Simulation summary

r2SCAN molecular dynamics predicts that one impact of a neutral 50 eV Ar atom on initially clean buckled-dimer Si(100)-p(2×2) with 10.2 Cl atoms added per nm² (impinging along the normal, 0.1 Å off the middle of the widest gap between top atoms, lateral distances 0.29 Å to Cl sitting 1.1 Å below the top and 0.60 Å to Si sitting 3.0 Å below the top, 0 K slab, depths referenced to the host's top atom (positive below, negative above)) (remark: one trajectory, not a mean) has a kinetic energy of the projectile (at 0.8 fs) of 50.01 eV, a kinetic energy of the projectile (at 5 fs) of 49.93 eV, a kinetic energy of the projectile (at 9.2 fs) of 48.82 eV, a kinetic energy of the projectile (at 13.5 fs) of 41.54 eV, a kinetic energy of the projectile (at 18.8 fs) of 14.15 eV and a kinetic energy of the projectile (at 20.1 fs) of 8.46 eV.